Calculated properties

| Crystal | Symmetry | Functional | Ionisation energy of a hydrogen-like donor [meV] | Donor Bohr radius [Å] | Static relative permittivity ε$_{r}$ screening a point charge |
|---|---|---|---|---|---|
| AgZn$_{2}$AlSe$_{4}$ | I$\bar{4}$2m | r2SCAN meta-GGA | 24.5 | 31.9 | 9.2 |
| ordered CdTe$_{0.2}$Se$_{0.8}$ | R3m | r2SCAN meta-GGA | 11.4 | 60.1 | 10.5 |
| ordered MgTe$_{0.5}$Se$_{0.5}$ | R3m | r2SCAN meta-GGA | 65.8 | 15.4 | 7.1 |
| ZrS$_{3}$ | P2$_{1}$/m | r2SCAN+rVV10 | 202.4 | 3.8 | 9.6 |
| ordered Mg$_{0.75}$Cd$_{0.25}$S | P$\bar{4}$3m | r2SCAN meta-GGA | 85.5 | 12.4 | 6.8 |
| tetragonal SmVO$_{4}$ | I4$_{1}$/amd | r2SCAN meta-GGA | 216.6 | 3.4 | 10.5 |
| GeSiS4 | I-4 | r2SCAN+rVV10 | 215.3 | 4.4 | 7.8 |
| Ca$_{4}$HfN$_{4}$ | P$\bar{1}$ | r2SCAN meta-GGA | 38.5 | 13.6 | 13.7 |
| ordered CdSiAs$_{1.5}$P$_{0.5}$ | C2 | r2SCAN meta-GGA | 9.2 | 58.2 | 13.4 |
| Mg$_{3}$SeS$_{2}$ | P$\bar{3}$m1 | r2SCAN meta-GGA | 24.1 | 19.0 | 15.5 |
| Ra3Sc2O6 | I4/mmm | r2SCAN meta-GGA | 130.9 | 3.2 | 18.3 |
| orthorhombic BaGeO$_{3}$ | - | r2SCAN meta-GGA | 79.8 | 8.7 | 11.1 |
| WSeS | P-3m1 | r2SCAN+rVV10 | 64.6 | 10.5 | 10.7 |
| Ag$_{2}$SiO$_{3}$ | P2$_{1}$2$_{1}$2$_{1}$ | r2SCAN meta-GGA | 113.1 | 7.5 | 8.9 |
| CsLuZnS$_{3}$ | Cmcm | r2SCAN meta-GGA | 153.3 | 4.96 | 10.1 |
| 10H-ZnS | P6$_{3}$mc | r2SCAN meta-GGA | 40.4 | 20.9 | 8.5 |
| BaAlBO$_{4}$ | Cm | r2SCAN meta-GGA | 131.9 | 6.4 | 9.4 |
| Cd$_{2}$BeTe$_{3}$ | Cmc2$_{1}$ | r2SCAN+rVV10 | 20.1 | 35.9 | 10.0 |
| ordered Mg$_{0.5}$Hg$_{0.25}$Cd$_{0.25}$S | I$\bar{4}$2m | r2SCAN meta-GGA | 39.3 | 19.7 | 9.3 |
| GaAlSb2 | R3m | r2SCAN+rVV10 | 4.8 | 109.7 | 13.7 |
| defect chalcopyrite ZnAl$_{2}$Se$_{4}$ | - | r2SCAN+rVV10 | 51.6 | 16.7 | 8.3 |
| LiBeAs | P4/nmm | r2SCAN meta-GGA | 30.1 | 15.2 | 15.0 |
| CaAg2Se2 | P-3m1 | r2SCAN+rVV10 | 10.7 | 47.6 | 14.1 |
| TlBSe3 | Cc | r2SCAN meta-GGA | 19.2 | 19.2 | 20.3 |